[r2SCAN+rVV10] methyl-functionalized amorphous SiO2 (model of SiOCH) with 2.8 Si-CH3/nm² and 1.4 OH/nm², reaction O-H* + SiH2(NEt2)2 → O-SiH(NEt2)2* + H2 (SiH2(NEt2)2 = bis(diethylamino)silane), 1.45 nm² cell (remark: this method missed its lab check on barriers; one patch of a glass that a learned potential made; the slab may have a lower form): surface reaction barrier starting from the adsorbed state = 1.56 eV, TS energy relative to separated reactants = 0.53 eV
[DFT-r2SCAN] glassy InGaZnO4, O atom (bonded to 1 In and 3 Zn; 3.17 Å from the defect) at interstitial H (charge -1; as H on metal; nearest metals Zn at 1.7 Å, Zn at 1.7 Å, Ga at 2.8 Å, Zn at 3.4 Å and Ga at 3.5 Å) (remark: such values missed their lab check; a learned potential made the glass; usually not the lowest form at this charge; includes a lasting rearrangement of the glass): ¹⁷O quadrupolar coupling constant C_Q = 1.63 MHz, electric field gradient asymmetry parameter = 0.62